Computed values

H/Ge(001)-(2×1) with ε∥ = −3.0%, reaction H* + H* → H2(g) (recombinative desorption) at the two atoms of one dimer (Ge-H and Ge-H), in-plane supercell area 2.41 nm²
functional: r2SCAN+rVV10
remark: this method missed its lab check on barriers
forward activation energy: 2.21 eV
activation energy of the reverse reaction starting from the adsorbed products: 0.88 eV